Computed values

With RPBE, we obtain for O at the fcc Ir Σ9 (221)[1-10] symmetric tilt GB (one solute atom per 0.89 nm²) (remark: only its sign in r2SCAN was checked against measurements) a Rice-Wang embrittlement energy per solute atom, signed negative for embrittlers and positive for cohesion enhancers, solute at its lowest-energy site on either fracture surface of -3.47 eV.
Calculations on La,F-codoped monoclinic HfO₂ (P21/c) with La on 6.25% of cation sites and F on 3.12% of anion sites (stress-free, one quasi-random Hf30La2O62F2 cell) with r2SCAN meta-GGA (remark: not checked against measurements) yield a mean electronic dielectric constant of 4.47.
With r2SCAN+rVV10, we obtain for a neutral O atom on N's site in H-covered GaN(000-1) surface (H on three top atoms in four, 1.05 nm² cell) (remark: its electronic state is in doubt; the polar slab has an unscreened field) a Bader charge of the O atom (in the top atomic layer (a threefold site)) of -1.36 e.
Calculations on a surface O atom (bonded to 3 Mo, and to Mo of the adsorbate; 0.1 Å above the adsorbate-free surface's top heavy atom) beside reacted Mo(C6H6)2 (split into C6H6Mo (on Mo and O) and C6H6 (with no bond to the surface)) on Mo(110), with half a layer of O in threefold hollows (2×1) (coverage 0.89 per nm²) with r2SCAN on r2SCAN+rVV10 geometries (remark: other products may be lower) yield an initial-state Bader charge of O (no core hole) of -1.14 e and a final-state partial charge on O from Bader analysis, including the charge of the core hole of -0.78 e.
Calculations on gaseous MoCl4(NMe2)⁻ (triplet, anion of: tetrachloro(dimethylamido)molybdenum) with PBE0-D3(BJ)//ωB97X-D3(BJ) (remark: the singlet is spin-contaminated, so the true gap is probably about twice this) yield a singlet energy relative to the triplet (without ZPE) of 0.37 eV.
Calculations on HfCl4 adsorbed on a full inhibitor layer of butylphosphonic acid (bound by BuPO3H2 + OH* → PC4H10O3* + H2O; 3.4 per nm²), less one molecule per cell, on amorphous MoO₃ with an OH density of 4.1 nm⁻², as a model of native Mo oxide (1.46 nm² cell) with optB88-vdW//r2SCAN+rVV10 (remark: not checked against measurements; includes a rearrangement of the surface; one patch of a glass that a learned potential made; the reference layer relaxed to a lower form) yield a molecular adsorption energy, E(surface + molecule) − E(surface) − E(molecule) of -1.34 eV.
With r2SCAN meta-GGA, we obtain for the (N_{Te}–Hᵢ) defect complex in sphalerite ZnTe (charge 0, C3v symmetry, local vibrational mode: the 3rd highest of 5, 2-fold degenerate) a wave number within the harmonic approximation of 488 cm^-1, a harmonic vibrational frequency (64-site supercell, single k-point) of 485 cm^-1, a harmonic vibrational frequency of the deuterated defect (H → D) of 463 cm^-1 and a harmonic LVM frequency (defect nitrogen as ¹⁵N instead of ¹⁴N) of 474 cm^-1.
With r2SCAN-D4//ωB97X-D3(BJ), we obtain for the gas-phase dissociative ionization e⁻ + i-C3F7CN → (CF3)2CCN⁺ + F + 2 e⁻ (parent molecule: heptafluoroisobutyronitrile) an E_th (thermochemical, 0 K) of 14.83 eV.
Calculations on P-doped 2H-WS₂ (P63/mmc) with 1.56% of S sites substituted (5.7×10²⁰ cm⁻³) (bulk layered crystal, periodic array of neutral dopants, at the undoped r2SCAN+rVV10 lattice, no spin-orbit coupling) with LAK on r2SCAN+rVV10 geometries (remark: not checked against measurements) yield an E_VBM − E_F of the pure host at equal hole concentration with a homogeneous compensating background charge of 0.368 eV.
With HSE06 hybrid DFT, we obtain for F on O's site in amorphous In-Ga-Zn oxide (In:Ga:Zn = 3:1:2) (at an O site originally bonded to Ga at 1.90 Å, In at 2.04 Å, In at 2.20 Å) (remark: a learned potential made the glass; not checked against measurements; one site in one model) a (1+/1−) charge transition level below the CBM of -0.92 eV.
With r2SCAN on r2SCAN+rVV10 geometries, we obtain for a Si atom (bonded to 4 F, and to O of the surface) of intact adsorbed SiF4 on hydroxylated α-Al₂O₃(0001) termination with 15.3 μ-OH/nm² (coverage 0.73 per nm²) (remark: a bond of the surface opens) an initial-state Bader charge of Si (no core hole) of 3.27 e, a final-state partial charge on Si from Bader analysis, including the charge of the core hole of 3.55 e and a Bader electrons gained by the adsorbate upon core-hole creation (overestimates the charge transfer) of 0.25.
Calculations on the reaction [C6H4N3]* + HfCp(NMe2)3 → NMe2* + [C6H4N3]Hf(C5H5)(NMe2)2* (HfCp(NMe2)3 = (cyclopentadienyl)tris(dimethylamido)hafnium) at a full inhibitor layer of benzotriazole (bound by benzotriazole → C6H4N3* + ½ H2; 4.7 per nm²), less one molecule per cell, on bare copper(111) (1.48 nm² cell) with rev-vdW-DF2//r2SCAN+rVV10 (remark: not checked against measurements; a higher saddle may lie on the way; a surface atom is drawn up, over an unknown barrier; from a constrained structure, not a true saddle) yield a ΔE‡ relative to the separated reactants of 1.80 eV and an E_a from the adsorbed state of 2.48 eV.